Calculated properties

Compound	Case	Method	Remark	log10 of the net rate per site in s⁻¹ at 250 °C, ignoring competing reactions	log10 of the net rate per site in s⁻¹ at 400 °C, ignoring competing reactions	log10 of the net rate per site in s⁻¹ at 550 °C, ignoring competing reactions
amorphous SiO<sub>2</sub> with 4.1 OH/nm²	reaction [C2H5O]* + MoCl5 → Cl* + [C2H5O]MoCl4 at a full inhibitor layer of ethanol (bound by EtOH + OH* → C2H5O* + H2O; 3.4 per nm²), 1.45 nm² cell, gas at 10 Pa	transition-state theory on rev-vdW-DF2//r²SCAN+rVV10	not checked against measurements; one patch of a glass that a learned potential made; the slab has a lower form; with estimated vibrations	-7.1	-5.9	-5.1